Calculated properties

crystal, case, theory, remark, result
amorphous 1:4:1 indium-gallium-zinc oxide, "O atom (bonded to 1 In and 2 Ga; 3.95 Å from the defect) at interstitial H (charge +1; as a hydroxyl; nearest metals Ga at 2.3 Å, Zn at 2.3 Å, Ga at 2.4 Å, Ga at 2.5 Å and In at 2.8 Å)", r2SCAN, such values missed their lab check; a learned potential made the glass, ¹⁷O QCC (C_Q) 5.30 MHz; EFG asymmetry parameter η 0.21
amorphous 3:1:2 indium-gallium-zinc oxide, "O atom (bonded to 1 In, 1 Ga and 1 Zn; to 1 Ga and 2 Zn without the defect; 2.56 Å from the defect) at an O vacancy holding two H (charge 0; as two H on metals; the missing O was bonded to 2 In, 1 Ga and 1 Zn; nearest metals In at 2.0 Å, In at 2.2 Å, Ga at 2.3 Å, Zn at 2.8 Å and Ga at 3.3 Å)", HSE06 on r2SCAN geometries, such values missed their lab check; a learned potential made the glass; includes a lasting rearrangement of the glass, ¹⁷O QCC (C_Q) 4.67 MHz